Compound  Space group  Functional  Result
Na2Hg(SO4)2  C2/c  r2SCAN meta-GGA  mean net atomic charge of Na from Bader analysis 0.91 e; mean net atomic charge of Hg from Bader analysis 1.31 e; mean net atomic charge of S from Bader analysis 4.05 e; mean net atomic charge of O from Bader analysis -1.40 e
La2TiIr4Si3  P-4m2  r2SCAN meta-GGA  bulk modulus B0 170 GPa
MgPa4O10  I4/m  r2SCAN meta-GGA  ωp 1.17 eV; root-mean-square Fermi velocity 1.30 ×10⁵ m/s; ρ0λ product 50.0 ×10⁻¹⁶ Ω m²; minimum plasma energy ħω_p 0.99 eV; highest plasma frequency ωp in any direction 1.25 eV; ρ0λ along the best axis 43.5 ×10⁻¹⁶ Ω m²
Rb3Sb2Br9  P2_1/c  r²SCAN+SOC  VB spin splitting 0.00 meV; spin-splitting parameter α of the valence band 0.00 eV Å; spin splitting of the conduction band 0.00 meV; spin-splitting parameter α of the conduction band 0.00 eV Å